{"formula": "dissociation of adsorbed PH into adsorbed H and P on Cu(111)", "xc": "harmonic transition-state theory on RPBE//rev-vdW-DF2", "log10 of the forward rate constant in s⁻¹ (200 °C)": 9.0, "log10 of the forward rate constant in s⁻¹ (300 °C)": 9.7, "log10 of the forward rate constant in s⁻¹ (400 °C)": 10.2, "log10 of the backward rate constant in s⁻¹ (300 °C, per site at unit coverages)": 9.5}
{"formula": "Os2Al3", "sg": "I4/mmm, #139", "case": "self-supporting film (orientation (101), thickness 0.67 nm), atomic layers: 11, termination: Al on both faces, as-cut spacing to next Al layer: 0.59 Å, temperature: 300 K, transport direction: [010]", "xc": "PBEsol + non-self-consistent spin-orbit coupling on rescaled r²SCAN geometries", "remark": "not checked against measurements", "ballistic conductance per width [G₀/nm]": 5.20, "ballistic conductance per cross-sectional area [×10¹⁵ S/m²]": 0.604, "ratio to the bulk's ballistic conductance per area": 1.07, "ratio to the bulk's conductivity (at the same constant relaxation time)": 0.680}
{"formula": "4H-silicon carbide", "case": "Si-site Ni, polytype 4H, Si h-site, defect charge -2, spin 2S = 2, no carrier-phonon scattering, N_def = 1×10²⁰ cm⁻³", "xc": "r²SCAN + T-matrix and Boltzmann transport", "remark": "this method missed its lab check on dopants that give free carriers; the defect's scattering is probably a little low; leaves out scattering by the defect's spin or reorientation", "lattice thermal conductivity at 300 K (perpendicular to c) [W/(m K)]": 182, "lattice thermal conductivity at 300 K (along c) [W/(m K)]": 159}
{"formula": "H–Ge(111) (one H on each surface Ge)", "case": "ordered monolayer of the alkene C14H28 (Ge-H* + R-CH=CH2 → Ge-CH2CH2R*, R = dodecyl), coverage 4.81 molecules nm⁻², 2 per surface cell", "xc": "rev-vdW-DF2", "remark": "this kind of calculation missed its lab check", "monolayer thickness (from the uncoated surface's top atom to the molecules', not counting H) [Å]": 15.6}
{"formula": "aqueous cleavage of the Ge-Ge bond of GeH-Ge at a corner of a ten-atom cage cut from germanium and capped with H, as on a (111) face (a cluster model of germanium) by HF", "case": "with 3 extra explicit water molecules and 1 M etchant, via a direct route with no adduct, other than the lowest route identified", "xc": "ωB97M-V/C-PCM//B3LYP-D4", "remark": "this method missed its lab check; rough, as a constrained structure stands in for a saddle; ωB97M-V's barriers for Ge and SiGe are far above those from measured etch rates", "Gibbs energy barrier at 25 °C (largest rise from the reactants or any minimum reached first) [kJ/mol]": 216.2}
{"formula": "gas-phase dissociation Cu(acac)(py)⁻ → Cu(acac)⁻ + pyridine", "case": "acac: acetylacetonato, py: pyridine", "xc": "ωB97M-V//ωB97X-D3(BJ)", "remark": "not checked against measurements", "dissociation energy at 0 K [eV]": 1.39}
{"formula": "(111) face of TiN with NH filling all positions of the missing next nitrogen layer", "case": "C atom (bonded to 3 F and C; C-F 1.34 to 1.37 Å, C-C 1.49 Å) of intact adsorbed hexafluoroacetylacetone (enol), θ = 1.08 nm⁻²", "xc": "r²SCAN ΔSCF on r²SCAN+rVV10 geometries", "remark": "its lab check passed, but had no case like this; an idealized termination; a bond of the surface opens", "core-level C 1s binding energy (from the Fermi level, calibrated to one measured line) [eV]": 292.49}
{"formula": "bixbyite indium oxide", "sg": "Ia-3, #206", "case": "O-site Se, total magnetic moment 1 μB for q = +1 and 0 μB for q = 0", "xc": "r²SCAN + one-dimensional multiphonon theory with HSE06 coupling", "remark": "one charge is never the lowest (negative U); the host also self-traps holes; from an extrapolated curve; depends on where the coupling is taken; such values missed their lab check badly, and real capture can be far faster", "direct multiphonon capture cross-section at 300 K (hole capture at charge 0) [cm²]": 1.5e-15}
{"formula": "wurtzite AlN(0001) thin film sandwiched between HfN(110) electrodes under short-circuit conditions", "case": "thickness 8 cation planes, B1-HfN strained in plane to the ferroelectric, atomically sharp interfaces, monodomain", "xc": "TASK on r²SCAN+rVV10 geometries", "remark": "not checked against measurements", "out-of-plane electric field in the film (negative if it opposes the polarization) [MV/cm]": -7.1}
{"formula": "Hf0.5Zr0.5O2 (T phase, P42/nmc symmetry)", "case": "Hf16Zr16O64 SQS supercell, one configuration, matched to the polar phase's (101) plane at +3% biaxial strain, own lowest-energy orientation", "xc": "r²SCAN+rVV10", "remark": "the tetragonal cell is distorted, and is tetragonal only on average", "mean in-plane stress (positive if tensile) [GPa]": 2.6}
{"formula": "CH3NCH2 on the Al/Ru-terminated (110) surface of RuAl", "xc": "r²SCAN+rVV10//rev-vdW-DF2", "remark": "the same calculation in rev-vdW-DF2 missed its lab check on binding energies; the slab's lower magnetic state isn't used", "harmonic free energy of adsorption at 10 Pa (200 °C) [eV]": -0.83, "harmonic free energy of adsorption at 10 Pa (300 °C) [eV]": -0.56, "harmonic free energy of adsorption at 10 Pa (400 °C) [eV]": -0.28}
{"formula": "β-Si3N4(0001) surface with 6.0 NH2/nm² and 6.0 NH/nm²", "case": "reaction N-H* + HfCl4 → N-HfCl3* + HCl (first ligand exchange), 1.50 nm² surface cell", "xc": "rev-vdW-DF2//r²SCAN+rVV10", "remark": "not checked against measurements", "adsorption energy before reaction (negative if bound) [eV]": -1.13}
{"formula": "adsorbate-free InP(110)", "case": "etch step *InCl2 + Cl2(g) → *InCl2-Cl + Cl (on 1 P), where Cl is shared with In (Cl2 splitting its Cl-Cl bond; once the site has reacted with 2 Cl2), 1.47 nm² surface cell", "xc": "r²SCAN+rVV10", "remark": "the reference surface relaxed to a lower form; the saddle covers only a later part of the step", "zero-point correction to the activation barrier (from the start of the path) [eV]": -0.01, "zero-point correction to the transition-state energy (relative to the separated reactants) [eV]": 0.02}
{"formula": "Mo2C", "sg": "Pbcn", "case": "Sc migration by the vacancy mechanism, on Mo's site, paired with a vacancy of Mo, axes a < c < b", "xc": "PBEsol on r²SCAN geometries", "remark": "not checked against measurements; activation energies built on it missed their lab check", "migration barrier (along [100]) [eV]": 2.88, "upper bound on the migration barrier (within the (010) plane) [eV]": 2.93, "upper bound on the migration barrier (in all three dimensions) [eV]": 2.93, "top of the highest hop in which the guest moves (above the lowest guest-vacancy pair) [eV]": 2.49}
{"formula": "HZO", "sg": "Pc, #7", "case": "complex of Hf-site Y and H at an interstitial site, polar orthorhombic phase, Hf and Zr in alternate (001) planes, charge +1, spin 1/2, about C1 symmetry, nucleus: O with 2 Zr at 2.08 to 2.15 Å, 1 Hf at 2.17 Å and 1 Y at 3.06 Å, 2.74 Å from the atom with the most spin", "xc": "DD-PBE0 on HSE06 geometries", "isotropic ¹⁷O hyperfine coupling a [MHz]": -6.78, "axial ¹⁷O hyperfine coupling b (A∥ = a + 2b) [MHz]": -7.81, "quadrupole coupling eQVzz/h of ¹⁷O [MHz]": 0.67, "net spin on the atom (in its Voronoi cell) [electrons]": 0.045}
{"formula": "MoO(acac)2(OH) adsorbed on Mo(111)", "case": "acac: acetylacetonate", "xc": "optB88-vdW//rev-vdW-DF2", "remark": "the same calculation in rev-vdW-DF2 missed its lab check; close to its periodic image, so may depend on the cell's size", "formation energy (against Mo(s), CH4(g), H2O(g) and H2(g)) [eV]": 1.98}
{"formula": "tantalum phosphide", "sg": "I41md, #109", "case": "self-supporting film (orientation (001), thickness 0.57 nm), 4 atomic planes, different top and bottom terminations (top: Ta), ordered array of 9 F adatoms per nm² on the upper surface, at 300 K, current flow in the poorer-conducting in-plane ⟨100⟩ direction", "xc": "RPBE on rescaled r²SCAN geometries", "remark": "not checked against measurements", "ballistic conductance per width (Fermi level shifted by -0.2 eV) [G₀/nm]": 3.00, "ballistic conductance per width (Fermi level shifted by -0.1 eV) [G₀/nm]": 2.56, "ballistic conductance per width (Fermi level shifted by +0.1 eV) [G₀/nm]": 2.65, "ballistic conductance per width (Fermi level shifted by +0.2 eV) [G₀/nm]": 2.43}
{"formula": "BiSbTe3", "sg": "P2/m", "case": "As on Bi's site, an ordered alloy", "xc": "r²SCAN+rVV10", "distance from the As atom to its nearest neighbour, Te (charge 0) [Å]": 2.78, "displacement of the As atom from the lattice site (charge 0) [Å]": 0.01}
{"formula": "decomposition of Al(CH3)2Br* to Al(CH3)Br* + CH3* on D0₂₃-structured (I4/mmm) ZrAl3(110) with Al termination", "xc": "RPBE//rev-vdW-DF2", "remark": "this method puts whole depositions too far uphill", "reaction energy (each species adsorbed separately) [eV]": -0.21}
{"formula": "ferroelectric orthorhombic hafnium oxide", "case": "Hf-site Ti, charge +1, spin 1/2, about C1 symmetry, nucleus: O with 3 Hf at 2.02 to 2.19 Å, 5.06 Å from the atom with the most spin", "xc": "hybrid DFT (HSE06)", "remark": "a lower, rearranged state exists; the electron may be partly the host's own", "isotropic ¹⁷O hyperfine coupling a [MHz]": -2.54, "axial ¹⁷O hyperfine coupling b (A∥ = a + 2b) [MHz]": -2.71, "quadrupole coupling eQVzz/h of ¹⁷O [MHz]": 1.86, "field-gradient asymmetry η": 0.39, "net spin on the atom (in its Voronoi cell) [electrons]": 0.015, "net p spin on the atom (in its PAW sphere) [electrons]": 0.013}
{"formula": "TiAl3", "sg": "I4/mmm", "case": "Br trapped at a vacancy of Al, the lowest of the inequivalent Al sites, Br next to 4 Ti and 8 Al", "xc": "PBEsol on rescaled r²SCAN geometries", "remark": "not checked against measurements", "binding energy of interstitial Br to the vacancy (positive if they attract, without zero-point energy) [eV]": 5.36, "binding energy of interstitial Br to the vacancy (positive if they attract, with zero-point energy from r2SCAN) [eV]": 5.35}
{"formula": "interstitial oxygen near the interface between amorphous ZrO2 and the underlying amorphous Al2O3", "case": "5.3 Å into the amorphous ZrO2 from interface 1, bonded to 1 O + 2 Zr at charge +2, bonded to 3 Zr at charge -2, Fermi level at the VBM of amorphous ZrO2, against O2 molecules", "xc": "DFT (r2SCAN)", "remark": "one site in one model; not checked against measurements", "formation energy (charge +1) [eV]": -0.12, "formation energy (charge 0) [eV]": 0.53}
{"formula": "zinc oxide", "case": "complex of Zn-site Cu and an O vacancy, charge 0, spin 1/2, about Cs symmetry, nucleus: O with 1 Cu at 1.95 Å and 3 Zn at 1.97 to 2.00 Å, 1.95 Å from the atom with the most spin, mean of 2 alike", "xc": "hybrid DFT (HSE06)", "remark": "this charge is never the stable one", "isotropic ¹⁷O hyperfine coupling a [MHz]": -14.1, "axial ¹⁷O hyperfine coupling b (A∥ = a + 2b) [MHz]": -9.29, "quadrupole coupling eQVzz/h of ¹⁷O [MHz]": -1.00, "field-gradient asymmetry η": 0.45, "net spin on the atom (in its Voronoi cell) [electrons]": 0.050, "net s spin on the atom (in its PAW sphere) [electrons]": 0.002}
{"formula": "fluorine substituting for oxygen in amorphous gallium zinc oxide with Ga:Zn = 1:1", "xc": "hybrid DFT (HSE06)", "remark": "a learned potential made the glass; not checked against measurements; some of its traps are shallow in r2SCAN, and may ionise in a larger cell", "standard deviation over sites of the transition level (+1/-1) [eV]": 0.22}
{"formula": "the aqueous cleavage of the Ge-Ge bond of Ge(GeH3)(OH)2-GeH3 (a cluster model of germanium) by HF2⁻", "case": "no further explicit waters, etchant at 1 mol/L, associative path", "xc": "LC-ωPBE-D3(BJ)/SMD//B3LYP-D4", "remark": "this method missed its lab check; the change with temperature is unreliable; with so few waters the barrier may be far off; ωB97M-V's barriers for Ge and SiGe are far above those from measured etch rates", "log10 of the Eyring rate per bond in s⁻¹ (80 °C, 1 mol/L of etchant)": -6.0}
{"formula": "barium fluoride", "sg": "Fm-3m, #225", "case": "fluorite lattice, pulled along [110], free to deform laterally and in shear", "xc": "DFT (r2SCAN)", "remark": "past the first instability in r2SCAN", "volume change (at 32.5% tensile strain) [%]": 20.4}
{"formula": "tungsten disilicide", "sg": "I4/mmm, #139", "case": "carbon trapped by the silicon vacancy", "xc": "RPBE on rescaled r²SCAN geometries", "remark": "not checked against measurements", "log10 of the vacancies per host atom needed to trap half of the C (100 °C)": -34.8, "log10 of the vacancies per host atom needed to trap half of the C (400 °C)": -19.3, "log10 of the vacancies per host atom needed to trap half of the C (800 °C)": -12.2}
{"formula": "Cl loss from adsorbed CoCl2 to give CoCl* and Cl* on the Al/Co termination of CoAl(110) after preadsorption of 5.5 C2H5/nm²", "case": "surface cell area 0.91 nm²", "xc": "r²SCAN+rVV10//rev-vdW-DF2", "remark": "the same calculation in rev-vdW-DF2 missed its lab check on clean surfaces' barriers; the energy of spin polarization is rev-vdW-DF2's; the layer rearranges into a higher form than its reference, and a lower one may exist; the saddle has no imaginary mode on a rigid slab; the search may have missed a lower arrangement of the layer; the slab's lower magnetic state isn't used; may be off by tenths of an eV, from the treatment of spin", "activation barrier from the adsorbed reactant [eV]": 0.10}
{"formula": "oxidative addition [Ir(Me-amd)(CO)2] + H2O → [IrH(Me-amd)(OH)(CO)2] in the gas phase", "case": "Me-amd: N,N'-dimethylacetamidinate", "xc": "ωB97M-V//ωB97X-D3(BJ)", "remark": "this method missed its lab check on activation energies", "activation enthalpy at 298 K (from separated reactants, singlet path) [kJ/mol]": 154.0}
{"formula": "elementary step SiHCl3* → SiCl3* + H* on CoSi2(111) (Si termination) with CH2CHCH2 pre-adsorbed at 6.3 per nm²", "case": "surface cell area 1.12 nm²", "xc": "r²SCAN+rVV10//rev-vdW-DF2", "remark": "the same calculation in rev-vdW-DF2 missed its lab check on clean surfaces' barriers; the surface itself rearranges; the barrier may be too high, as the path starts above the reactants' lowest state; the layer rearranges into a higher form than its reference, and a lower one may exist; the search may have missed a lower arrangement of the layer; the barrier may be too low, as DFT didn't follow the whole path", "activation barrier from the adsorbed reactant [eV]": 2.32}
{"formula": "wurtzite GaN", "sg": "P63mc", "case": "As on N's site next to Be on Ga's site, in its lowest form at each charge", "xc": "hybrid DFT (HSE06)", "remark": "not checked against measurements", "change in formation energy at a hydrostatic volume change of -1.5% (charge 0) [meV]": 160, "change in formation energy at a hydrostatic volume change of +1.5% (charge 0) [meV]": -159, "change in formation energy at -2% biaxial strain in the (001) plane (charge 0) [meV]": 258, "change in formation energy at +2% biaxial strain in the (001) plane (charge 0) [meV]": -301, "change in formation energy at -1% strain under uniaxial stress along [100] in the most favourable orientation (charge 0) [meV]": 35, "change in formation energy at +1% strain under uniaxial stress along [100] in the most favourable orientation (charge 0) [meV]": -58}
{"formula": "a single Mg adatom on W(100)", "xc": "r²SCAN+rVV10", "remark": "this method missed its lab check on barriers; the program warned about an electronic state; the slab's magnetism may be an artefact", "hopping diffusion barrier in the second easiest direction [eV]": 0.706}